WAlGe (space group P3_212)
functional: r²SCAN
W 5d orbital occupancy per atom: 5.3
mean energy of the filled tungsten 5d states measured from the Fermi level: -2.63 eV
Al 3p orbital occupancy per atom: 2.1
mean energy of the filled aluminum 3p states measured from the Fermi level: -4.64 eV
Ge 4s orbital occupancy per atom: 1.2
mean energy of the filled germanium 4s states measured from the Fermi level: -9.28 eV

C12H24Ca2CoN6O24 (space group P-1)
functional: r²SCAN+U+rVV10
B/G ratio: 2.08
compressional wave velocity: 4.73 km/s
transverse elastic wave velocity v_t: 2.56 km/s
v_m: 2.86 km/s
Debye temperature θ_D: 403 K
κ_ph,min: 1.2 W/mK

Fe2PtAl (space group F-43m)
functional: r²SCAN
plasma energy: 5.86 eV
RMS Fermi velocity: 6.07 ×10⁵ m/s
resistivity–mean free path product (ρλ): 11.4 ×10⁻¹⁶ Ω m²
transport spin polarisation: 87 %

Pd4B (space group I4_1/amd)
functional: r²SCAN
ρ: 10.6 g/cm^3

YSc2Rh9 (space group R-3m)
functional: r²SCAN
absorption cross section per unit volume of a small sphere in water from 400 to 700 nm: 11 μm²/μm³
absorption cross section per unit volume of a small sphere in water from 700 to 1350 nm: 3.0 μm²/μm³

Mg2Ni2Zn (space group Immm)
functional: r²SCAN
V_zz(Mg): -1.29 ×10²¹ V/m²
EFG asymmetry parameter η at the Mg site: 0.65
magnitude of the Mg quadrupole coupling constant: 6.19 MHz
highest-frequency Mg NQR line: 1.73 MHz
V_zz(Ni): -4.09 ×10²¹ V/m²
EFG asymmetry parameter η at the Ni site: 0.03

SrIrZn2 (space group Cmcm)
functional: r²SCAN
Im ε_inter at ħω = 3 eV: 8.5
Im ε_inter at ħω = 5 eV: 4.1

NbSeBr3 (space group P2/c)
functional: r²SCAN+rVV10
effective mass of holes at 17° to the a-axis: 1.4 m_e
hole effective mass at 17° from the normal to the ab plane: 2.2 m_e
b-axis hole effective mass: 5.6 m_e